{"compound": "Si-site Cu in the (112)[1-10] symmetric tilt GB of MoSi2 (C11b)", "system": "2.44 at/nm² of solute", "method": "r2SCAN meta-GGA", "minimum Cu-Si internuclear distance [Å]": 2.17, "minimum Cu-Mo internuclear distance [Å]": 2.53, "q_Bader(Cu solute) [e]": -0.41, "extra boundary-normal displacement of the grains compared with the clean boundary (positive = expansion) [Å]": -0.03}